First-principles data

| compound | case | functional | remark | result |
|---|---|---|---|---|
| the reaction RhCl(CO)2* → RhCl(CO)* + CO* on Si-terminated MnP-type RhSi(011) (axes b < a < c) precovered with 20.2 Rh per nm² | 1.58 nm² cell | r2SCAN+rVV10//rev-vdW-DF2 | the same calculation in rev-vdW-DF2 missed its lab check on clean surfaces' barriers; the surface itself rearranges | TS energy vs. gas-phase reactant -5.19 eV |
| CH₃CH(CH₃)OH(a) → CH₃C(CH₃)OH(a) + H(a) on Ru(0001) precovered with 1.3 hexafluoroacetylacetonato ligands/nm² | 1.59 nm² cell, hfac: hexafluoroacetylacetonate | optB88-vdW//rev-vdW-DF2 | the same calculation in rev-vdW-DF2 missed its lab check on clean surfaces' barriers; any barrier to entering the layer is left out | TS energy vs. gas-phase reactant -0.51 eV |
| IrH(PF₃)₄* → Ir(PF₃)₄* + H* on Ir(111) precovered with 5.0 O/nm² | 1.61 nm² surface supercell | r2SCAN+rVV10//rev-vdW-DF2 | the same calculation in rev-vdW-DF2 missed its lab check on clean surfaces' barriers; any barrier to entering the layer is left out; the saddle is mainly another motion than the bond's breaking | TS energy vs. gas-phase reactant -0.92 eV |
| the reaction Rh(hfac)(CO)2* → Rh(hfac)(CO)* + CO* on Rh(111) precovered with 23.5 B per nm² | 1.57 nm² cell, hfac: hexafluoroacetylacetonate | RPBE//rev-vdW-DF2 | the layer has a lower arrangement that the search missed; the barrier may be too high, as the path starts above the reactants' lowest state; the surface itself rearranges; the search may have missed a lower arrangement of the layer | TS energy vs. gas-phase reactant -0.41 eV; transition-state destabilisation relative to the clean surface, both energies referenced to the gas (positive = less stable) -0.28 eV |
| reaction Cu(P(CH3)3)(Cp)* → Cu(P(CH3)3)* + (Cp)* on Al-terminated θ-CuAl2(001) precovered with 21.9 Cu per nm² | 1.83 nm² surface supercell | rev-vdW-DF2 | this method missed its lab check on clean surfaces' barriers; the layer has a lower arrangement that the search missed; the saddle has no imaginary mode on a rigid slab; the layer is metastable | TS energy vs. gas-phase reactant -2.60 eV; transition-state destabilisation relative to the clean surface, both energies referenced to the gas (positive = less stable) -0.87 eV |
| reaction Co(iPr-dad)2* → Co(CH3CH(CH3)NCHCNCH(CH3)CH3)(iPr-dad)* + H* on Co/Si-terminated CoSi(100) precovered with 3.8 I per nm² | 1.56 nm² cell, iPr-dad: 1,4-diisopropyl-1,4-diazabutadiene | RPBE//rev-vdW-DF2 | the search may have missed a lower arrangement of the layer; any barrier to entering the layer is left out | TS energy vs. gas-phase reactant 1.93 eV |
| surface reaction MoO₂Cl₂_ad → MoO₂Cl_ad + Cl_ad on Si-terminated Mo₃Si(110) in the presence of 11.8 coadsorbed O per nm² | 1.35 nm² surface supercell | RPBE//rev-vdW-DF2 | the layer has a lower arrangement that the search missed; the surface itself rearranges; the layer rearranges into a higher form than its reference, and a lower one may exist; any barrier to entering the layer is left out | TS energy vs. gas-phase reactant 1.35 eV |
| reaction Mo(CH2CHCH2)Cp(CO)2* → Mo(CH2CHCH2)Cp(CO)* + CO* on Mo(321) precovered with 10.8 H per nm² | 1.67 nm² surface supercell | RPBE//rev-vdW-DF2 | the saddle has no imaginary mode on a rigid slab; the top lies below the separated reactants or products | TS energy vs. gas-phase reactant 0.71 eV; transition-state destabilisation relative to the clean surface, both energies referenced to the gas (positive = less stable) 2.69 eV |
| surface reaction IrF₆* → IrF₅* + F* over IrSi(011), Si-terminated, axes b < a < c, with a preadsorbed Cl density of 7.6 per nm² | 1.57 nm² surface supercell | RPBE//rev-vdW-DF2 | the barrier may be too high, as the path starts above the reactants' lowest state; the layer rearranges into a higher form than its reference, and a lower one may exist; any barrier to entering the layer is left out; the saddle is mainly another motion than the bond's breaking | TS energy vs. gas-phase reactant -0.01 eV |
| EtCp release from Al(CH₃CH(CH₂)CH₃)2(EtCp)* to Al(CH₃CH(CH₂)CH₃)2* on RuAl(110) terminated by both Al and Ru, with the EtCp remaining adsorbed as EtCp* | - | optB88-vdW//rev-vdW-DF2 | the same calculation in rev-vdW-DF2 missed its lab check | TS energy vs. gas-phase reactant -3.16 eV |
| the reaction Pt(CH3)2(CO)2* → Pt(CH3)(CO)2* + CH3* on Si-terminated PtSi(011) (axes b < a < c) precovered with 15.8 Si per nm² | 1.58 nm² cell | optB88-vdW//rev-vdW-DF2 | the same calculation in rev-vdW-DF2 missed its lab check on clean surfaces' barriers; the barrier may be too high, as the path starts above the reactants' lowest state; the surface itself rearranges; the search may have missed a lower arrangement of the layer | TS energy vs. gas-phase reactant -0.65 eV; transition-state destabilisation relative to the clean surface, both energies referenced to the gas (positive = less stable) 0.44 eV |
| reaction Ti(CH₃)Cl₃* → Ti(CH₂)Cl₃* + H* on Al-terminated Al₃Ti(110) precovered with 7.1 CH₃ per nm² | 1.4 nm² surface supercell | RPBE//rev-vdW-DF2 | the layer has a lower arrangement that the search missed; the layer rearranges into a higher form than its reference, and a lower one may exist; the search may have missed a lower arrangement of the layer; the layer is metastable; a lower path may have been missed | TS energy vs. gas-phase reactant 3.59 eV |
| the reaction Ni(iPr-dad)2* → Ni(iPr-dad)* + iPr-dad* on Ni/Si-terminated NiSi(111) precovered with 3.9 I per nm² | 1.54 nm² cell, iPr-dad: 1,4-diisopropyl-1,4-diazabutadiene | r2SCAN+rVV10//rev-vdW-DF2 | the same calculation in rev-vdW-DF2 missed its lab check on clean surfaces' barriers; a lower path may have been missed; any barrier to entering the layer is left out | TS energy vs. gas-phase reactant -0.62 eV |
| surface reaction Si₂H₆* → SiH₃SiH₂* + H* on CsCl-type RuSi (110), Ru/Si-terminated, carrying 13.4 O per nm² beforehand | 0.97 nm² surface supercell | r2SCAN+rVV10//rev-vdW-DF2 | the same calculation in rev-vdW-DF2 missed its lab check on clean surfaces' barriers; the layer has a lower arrangement that the search missed; the saddle has no imaginary mode on a rigid slab; the surface itself rearranges; may include a further rebuilding of the surface; any barrier to entering the layer is left out; DFT didn't follow the whole path | TS energy vs. gas-phase reactant -0.32 eV |
| splitting of surface-bound SiH₃N(CH₃)₂ into adsorbed SiH₂N(CH₃)₂ and one hydrogen adatom on the silicon-terminated (112) face of tetragonal WSi₂ precovered with 18.5 tungsten atoms per square nanometer | 1.24 nm² surface supercell | RPBE//rev-vdW-DF2 | the saddle has no imaginary mode on a rigid slab; the layer is metastable | TS energy vs. gas-phase reactant -2.56 eV |
| reaction Co(CH₂CHCH₂)(CO)₃* → Co(CH₂CHCH₂)(CO)₂* + CO* on Si-terminated CoSi₂(111) whose surface already holds 5.4 CH₃ per nm² | 1.49 nm² surface supercell | RPBE//rev-vdW-DF2 | the surface itself rearranges; any barrier to entering the layer is left out; only an estimate, as no saddle converged | TS energy vs. gas-phase reactant 1.58 eV |